a-HfO2 with a crystalline TaAlN2 overlayer, with 4.5 O/nm² at the interface
functional: r2SCAN
remark: a learned potential made the glass; this method failed its lab check
effective work function: 4.150 eV

P in place of Si at the interface of C49-TiSi2(131) on Si(111), 1.3×10¹⁴ per cm²
functional: HSE06
remark: the reference site may not be converged; an idealized interface; the same calculation in r2SCAN failed its lab check
segregation energy (from the interior of Si): -1.30 eV
segregation energy (from the interior of C49-TiSi2): -0.97 eV
partition energy (inside C49-TiSi2 less inside Si): -0.32 eV

tetragonal Pb2ZrTiO6(110) [perovskite (100)]/B1 MgO(100) interface
functional: r²SCAN+rVV10 with HSE06 band edges
valence offset (film less substrate): 0.77 eV

orthorhombic VB(010) contact to cubic CdSe(110)
functional: r²SCAN+rVV10 with HSE06 band edges
remark: this method failed a lab check: a barrier's change between two metals on one substrate
electron barrier: -0.32 eV
hole barrier: 1.71 eV

tetragonal CoGa3(100) on top of cubic AlAs(100)
functional: r²SCAN+rVV10
remark: this method failed a lab check: work of separation
work of separation: 1.70 J/m²

P4/nmm LaOF(001) on Pnma SrRuO3(010)
functional: r²SCAN+rVV10
remark: this method missed its lab check
static permittivity of the film along the normal: 10.7

I-42d ZnSiAs2(100) on P-4m2 Si3Ge(110) [diamond structure (100)], fit 2
functional: HSE06
remark: not checked against measurements
valence offset (film less substrate): 0.05 eV
conduction offset (film less substrate): 0.91 eV

GdSi on Si(001), with segregated Cl
functional: r²SCAN with HSE06 band edges
remark: this method failed its lab check; 4f levels left out
electron barrier: 0.38 eV
hole barrier: 0.73 eV

cubic ScAs(100) on top of cubic Fe3O4(100)
functional: r²SCAN+rVV10
work of separation: 0.97 J/m²
shortest distance across: 2.63 Å
contact potential: 0.42 eV

YGa2–N-terminated diamond(111) interface
functional: r2SCAN
interface energy: 3.92 J/m²

O impurity in Ta at T = 400 K
functional: r2SCAN
free energy of segregation to grain boundaries: -1.443 eV
segregation energy at the deepest site: -1.336 eV
volume added per dissolved atom: 6.415 Å³

amorphous Hf0.8Nb0.2O1.8N0.2 on 4H-SiC
functional: r²SCAN with hybrid band edges
remark: a learned potential made the glass; this method failed a lab check: barrier for electrons
electron barrier: 0.105 eV

rhombohedral LaSb5O12(10-14)/orthorhombic Y3TaO7(100) interface
functional: r²SCAN+rVV10 with HSE06 band edges
valence offset (film less substrate): 0.31 eV
conduction offset (film less substrate): -0.05 eV

P6/mmm NbB2(0001) on Fm-3m Rh2P(110)
functional: r²SCAN+rVV10
work of separation: 4.55 J/m²
shortest distance across: 2.44 Å
contact potential: -0.32 eV

rutile-type IrO2(100) on top of cubic NbRuSb(110)
functional: r²SCAN+rVV10
shortest distance across: 1.98 Å
interface dipole: 1.63 eV

hexagonal TaB2(0001) on top of TiO2(112) (I4_1/amd)
functional: r²SCAN+rVV10
remark: this method failed a lab check: work of separation
work of separation: 2.17 J/m²